Computed values

Compound; Space group; System; Method; Remark; Result
InGa2AsSb2; P3m1; -3.6% biaxial strain in the (0001) plane, other dimensions held; DFT-r2SCAN; -; "mean distance to the nearest neighbour 2.565 Å; shortest distance from As to its first shell of neighbours 2.516 Å; longest distance from As to its first shell of neighbours 2.599 Å"
Hf2AlN; R-3m; -; DFT-HSE06; -; calculated band gap 0.00 eV
rhombohedral GaCoF₆; R3̄; -; DFT-PBEsol; -; net moment 0.50 μB per atom
Ga2GeTe; I-42d; -; DFT (LDA); -; "shear modulus (Hill average) 33.11 GPa; Young's modulus (Hill average) 82.92 GPa; elastic constant C11 86.11 GPa; elastic constant C12 41.16 GPa; elastic constant C13 39.79 GPa"
MgHg4Se2Te3; R3m; on the lattice of CdHg4Se2Te3; DFT-r2SCAN; -; "mean distance to the nearest neighbour 2.752 Å; mean distance from the Mg site to its 4 nearest neighbours 2.790 Å"
tetragonal ZnMg₅O₆; P4/mmm; -; HSE06+BSE; -; refractive index at 589 nm with excitons 1.909
cubic RhIrTiMg; F4̄3m; -; DFT (LDA); without LO-TO splitting; top optical phonon 350 cm⁻¹
Ca3Cu2; Immm; -; AM05; -; volume 26.5 Å³ per atom
Au3Cu2In; P-6m2; on the lattice of Au3Ag2In; PET-OMat-S (machine-learned potential); -; lowest optical phonon at the zone centre (negative if imaginary) 13.52 cm⁻¹
α-CO; P213; at 0.5 GPa; rVV10; doubtful: two programs disagree under rVV10; volume 18.4 Å³ per atom
Sr2AuAs; R-3m; -; PBEsol0; -; calculated band gap 1.09 eV
K2PdS3; C2/m; -; BLYP; doubtful; hole mass (harmonic mean over directions) 1.316 m_e
CoPt4; I4/mmm; -; DFT-PBEsol; -; volume 14.2 Å³ per atom
orthorhombic Sn₂Si₂CGe₃; Amm2; uniaxial [001] strain of -1.5%; DFT-r2SCAN; -; "energy relative to the unstrained cell 1.451 meV/atom; uniaxial stress, positive in tension -1.392 GPa"
AlInS3; Cc; -; WC; doubtful: it includes the strain energy of another functional's geometry; energy of formation -0.79 eV per atom
tetragonal Al₄Pd₃Fe; P4/mmm; -; SevenNet-0 (machine-learned potential); -; "shear modulus (Hill average) 35.39 GPa; Young's modulus (Hill average) 98.31 GPa; elastic constant C11 174.2 GPa; elastic constant C12 129.4 GPa; elastic constant C13 136.3 GPa; elastic constant C33 176.4 GPa"
hexagonal SiSn; P6₃mc; +1% (0001) biaxial strain; DFT-PBEsol; without LO-TO splitting; top optical phonon 343 cm⁻¹
tetragonal HfLi₄S₄; I4̄2m; -; HSE06+BSE; -; "binding energy of the lowest direct exciton 1.181 eV; energy of the lowest bright exciton 3.639 eV; refractive index at 589 nm with excitons 2.172"
rhombohedral Ag₄SrSb₂; R3̄m; uniaxial [112̄0] strain of +2%; DFT-r2SCAN; -; calculated band gap 0.00 eV
orthorhombic ScCsTe₂; Ama2; -; DFT-r2SCAN; doubtful; hole mass (harmonic mean over directions) 1.640 m_e
orthorhombic GaInCu₂Se₂S₂; Fmm2; -; DFT-HSE06; -; energy of formation -0.64 eV per atom
Sn3S2Se4; P3m1; +1% uniaxial strain along [0001]; PBEsol+D3(BJ); -; calculated smallest direct gap 1.004 eV
trigonal Zn₂Cd₆SSe₇; P3m1; +3% (0001) biaxial strain; BEEF-vdW; -; "energy relative to the unstrained cell 10.89 meV/atom; mean in-plane stress, positive in tension 2.131 GPa"
rhombohedral CdZn₃SSe₃; R3m; -; SevenNet-l3i5 (machine-learned potential); -; volume 21.8 Å³ per atom